At the dielectric-dependent r2SCAN hybrid on r2SCAN geometries level, the interstitial-type Frank partial dislocation in GaAs in F-43m (Burgers vector 1/3⟨111⟩, line along ⟨110⟩, fault plane (111), core structure: 5/7 ring, with every atom fourfold, dipole array with cores 20 Å apart) (remark: not checked against measurements; the cell has little or no gap, so it may not be converged; an electronic state is unsure) shows a total energy per unit length of dislocation line, E$_{core}$ + E$_{el}$ + E$_{SF}$, As/Ga core average of 1.108 eV/Å.